According to r²SCAN, trigonal Ba₃CaAm₂O₉ [P-3m1] has a me* (DOS) of 11 m₀, an effective density of states in the conduction band at 300 K of 9.7e+20 cm^-3, an energy difference from the first conduction band to the next with the same spin of 0.03 eV, a hole effective mass mh* of 3.7 m₀, a density-of-states mass md* for holes of 3.8 m₀ and an effective density of states at the valence band edge at 300 K of 1.9e+20 cm^-3.
According to r²SCAN, monoclinic MgSc₂TaN₄ [P2/m] has a L* of 43, a CIE 1976 a* coordinate of 6, a color parameter b* of -23 and a chroma (C*ab) of 24.